Calculated properties

Formula, Space group, Functional, Result
FeRuIrAl, F-43m, r2SCAN, Fe local moment 3.32 Bohr magnetons; Ru local moment 0.53 Bohr magnetons; Ir local moment 0.38 Bohr magnetons
KNpF6, Fm-3m, r2SCAN, Np local moment 1.77 Bohr magnetons
K5CrCl8, Cmmm, r2SCAN+U+rVV10, Cr local moment 2.76 Bohr magnetons
MgNiSnO(PO4)2, Pnma, r2SCAN+U, Ni local moment 1.73 Bohr magnetons
AgSiF6, P-1, r2SCAN, Ag local moment 0.62 Bohr magnetons
La14YMg, Amm2, r2SCAN, Y local moment -0.06 Bohr magnetons
K2Ni(H2P2O7)2·2H2O, P-1, r2SCAN+U, Ni local moment 1.75 Bohr magnetons
Fe7Ge, I4/mmm, r2SCAN, Ge local moment -0.13 Bohr magnetons